[DFT-r2SCAN] KICl (Cm): cell volume per atom = 41.0 Å3/atom
[HSE06+D3(BJ)] WReS3Te (P3m1): D(E) averaged from about 0.2 eV below to about 0.2 eV above E_F = 0.280 states/eV per atom
[HISS+SOC] BaO (P63/mmc), started as wurtzite: calculated minimum direct band gap = 4.086 eV; vs experiment: BaO (NaCl type, Fm-3m): smallest direct gap = 3.98 eV (single crystal, 2 K, direct gap at X point)
[GFN1-xTB (tight binding)] ordered Sn0.5Ge0.25Si0.25 (C2), uniaxial strain ∥ [100]: +2.4%, transverse dimensions constant: strain energy = 5.251 meV per atom, applied uniaxial stress (σ > 0 for tension) = 2.480 GPa
[HSEsol] HfSnPtSe6 (R3), biaxially strained by +2.4% in the (0001) plane: calculated band gap = 0.91 eV
[DFT-r2SCAN] AgHg2InTe2Se2 (Fmm2): E_f = -0.33 eV/atom
[GFN1-xTB (tight binding)] SiGe4C (P3m1), at p = 1.5 GPa: D(E) averaged from about 0.2 eV below to about 0.2 eV above E_F = 0.114 states/eV per atom
[DFT-PBEsol] TiCuAl4 (P3m1): product of resistivity and electron mean free path in the ab plane = 9.238 10⁻¹⁶ Ω m², ρλ product along [001] = 11.59 10⁻¹⁶ Ω m², Hill-averaged Poisson ratio = 0.342, polycrystalline longitudinal sound velocity = 6.003 km s⁻¹, speed of sound (shear waves, polycrystal) = 2.939 km s⁻¹, θ_D from the mean sound velocity = 395.4 K